Calculated properties

According to ωB97X-D3(BJ), the Rh(NH2)F5 + NH3 → Rh(NH2)2F4 + HF protolysis transition state in the gas phase (doublet-state reaction) has an interatomic distance R(H-F) of the incipient bond of 1.07 Å and a Mayer bond order of the forming H-F bond of 0.61.
At the ωB97X-D3(BJ) level, the reactant complex of the gas-phase protolysis MoF5 + (CH3)2NNH2 → Mo(CH3N(CH3)NH)F4 + HF (doublet) shows a H-F internuclear distance for the bond formed in going from reactants to products of 2.20 Å and a MBO(H–F) for the bond formed during the reaction of 0.00.